First-principles data

Compound; System; Theory; Remark; Result
Ga_As substitutional defect near the Al2O3/In0.5Ga0.5As(001) interface (cation-terminated In0.5Ga0.5As face); interface 1, upper (001) surface of In0.5Ga0.5As, cation-terminated, adjoining Al2O3: site 2.6 Å within In0.5Ga0.5As, bonded to 2 Ga + 2 In; r²SCAN; "one site in one model; one charge is only metastable; includes a wider rearrangement of the stack; not converged with the cell's size; its depth differs with its charge; the same calculation in HSE06 missed its lab check"; "thermodynamic charge-state transition energy (+2/+1) from the valence band top of In0.5Ga0.5As 0.35 eV; thermodynamic charge-state transition energy (+1/0) from the valence band top of In0.5Ga0.5As -0.25 eV"
an As vacancy near the interface of pseudomorphic In0.5Al0.5As on In0.5Ga0.5As(001); 2.2 Å into the In0.5Al0.5As from interface 1, at a site bonded to 2 Al + 2 In; HISS; "one site in one model; one charge is only metastable; the defect moves or rebonds away from this site; includes a wider rearrangement of the stack; not converged with the cell's size; the same calculation in HSE06 missed its lab check"; thermodynamic charge-state transition energy (-2/-3) from the valence band top of In0.5Ga0.5As 1.27 eV
H interstitial near the interface of fully strained In0.5Ga0.5As on InP(001); 3.1 Å from interface 1 on the In0.5Ga0.5As side, binds 1 As when charged +1 and 1 Ga when charged -1; HISS; "one site in one model; one charge is only metastable; its depth differs with its charge; the same calculation in HSE06 missed its lab check"; thermodynamic charge-state transition energy (+1/-1) from the valence band top of In0.5Ga0.5As 0.98 eV